{"compound": "monoclinic NbO4Sc", "space_group": "#12", "method": "r²SCAN", "remark": "without LO-TO splitting", "highest optical phonon frequency at Γ [cm⁻¹]": 865}
{"compound": "orthorhombic BeSSe2Zn2", "space_group": "#44", "method": "PET-OMat-S+D3(BJ) (machine-learned potential)", "remark": "without LO-TO splitting", "highest optical phonon frequency at Γ [cm⁻¹]": 534}
{"compound": "tetragonal Al2CuTi", "space_group": "#123", "method": "r²SCAN", "remark": "without LO-TO splitting", "highest optical phonon frequency at Γ [cm⁻¹]": 387}
{"compound": "Sr4TeSe3", "space_group": "R-3m", "system": "on the lattice of Ba4TeSe3", "method": "GGA-PBEsol", "remark": "without LO-TO splitting", "highest optical phonon frequency at Γ [cm⁻¹]": 154}
{"compound": "NaIn3P2S2", "space_group": "P-4m2", "method": "r²SCAN", "remark": "without LO-TO splitting", "highest optical phonon frequency at Γ [cm⁻¹]": 340}
{"compound": "CuAl2-type CuIn2", "space_group": "#140", "method": "PET-OMAD-S (machine-learned potential)", "remark": "without LO-TO splitting", "highest optical phonon frequency at Γ [cm⁻¹]": 166}
{"compound": "rhombohedral GaO3Y", "space_group": "#167", "method": "r²SCAN", "remark": "without LO-TO splitting", "highest optical phonon frequency at Γ [cm⁻¹]": 730}
{"compound": "monoclinic AlV", "space_group": "#11", "method": "r²SCAN", "remark": "without LO-TO splitting", "highest optical phonon frequency at Γ [cm⁻¹]": 394}
{"compound": "tetragonal BIn2P3", "space_group": "#119", "system": "biaxially strained by -1.2% in the (001) plane", "method": "GGA-PBEsol", "remark": "without LO-TO splitting", "highest optical phonon frequency at Γ [cm⁻¹]": 612}
{"compound": "trigonal MoSe3TeZr", "space_group": "#156", "method": "r²SCAN+rVV10", "remark": "without LO-TO splitting", "highest optical phonon frequency at Γ [cm⁻¹]": 298}
{"compound": "monoclinic Al6As4BSb3", "space_group": "#12", "method": "PET-MAD-S 1.6 (machine-learned potential)", "remark": "without LO-TO splitting", "highest optical phonon frequency at Γ [cm⁻¹]": 275}
{"compound": "monoclinic AsAu2PS8", "space_group": "#5", "method": "r²SCAN", "remark": "without LO-TO splitting", "highest optical phonon frequency at Γ [cm⁻¹]": 543}